Simulation summary

compound; space group; system; functional; remark; result
Ti(CO3)2 (titanium(IV) carbonate); P21/c, #14; -; Boltzmann equation in r²SCAN; relaxed again to a c axis 7% shorter than its try's; mean relative phonon linewidth at room temperature (BTE, r2SCAN) 9.10 %
LaAgOS (lanthanum silver oxysulfide); P4/nmm, #129; -; Boltzmann equation in r²SCAN; -; mean relative phonon linewidth at room temperature (BTE, r2SCAN) 12.76 %
Sn5Te6; C2/m, #12; temperature: 300; Boltzmann equation in r²SCAN; -; mean relative phonon linewidth at room temperature (BTE, r2SCAN) 3.91 %
Hg2CdSe3; Cc, #9; -; Boltzmann equation in r²SCAN; -; mean relative phonon linewidth at room temperature (BTE, r2SCAN) 7.51 %
Mg4ZnSe5; Cmc21; temperature: 300; Boltzmann equation in r²SCAN; -; "mean relative phonon linewidth at room temperature (BTE, r2SCAN) 0.78 %; relative coherence contribution to the lattice thermal conductivity at room temperature (BTE, r2SCAN) 2.22 %"
In8BiAs7; F-43m; -; Boltzmann equation in r²SCAN; -; mean relative phonon linewidth at room temperature (BTE, r2SCAN) 1.23 %